Task: estimate the optB88-vdW//rev-vdW-DF2 result for CH3CH2OH(a) → CH3CHOH(a) + H(a) on Ru(0001) precovered with 1.3 2,3-dimethylbutadiene/nm² (1.59 nm² cell, dmbd: 2,3-dimethylbutadiene) (remark: the same calculation in rev-vdW-DF2 missed its lab check on clean surfaces' barriers; the clean surface's cell may differ in width).
Answer: ΔEa,app (covered − clean), with gas-phase reference states 0.16 eV